4H-silicon carbide, F substituting for C (FC), 4H polytype, hexagonal (h) C site, charge +1, F relaxed off the site, no free-carrier scattering, 1e20 defects/cm³, averaged over directions
functional: PBEsol (partly with r2SCAN force constants) + T-matrix and Boltzmann transport
remark: the same calculation in r2SCAN missed its lab check on dopants that give free carriers; the defect's scattering is probably a little low; from a small supercell, whose images affect the defect strongly; rough, as an atom is too loosely held to be harmonic
lattice contribution to thermal conductivity at 300 K including boundary scattering with L$_{b}$ = 20 nm: 23.8 W/(m·K)
lattice contribution to thermal conductivity at 300 K including boundary scattering with L$_{b}$ = 100 nm: 46.7 W/(m·K)
lattice contribution to thermal conductivity at 300 K including boundary scattering with L$_{b}$ = 1000 nm: 70.9 W/(m·K)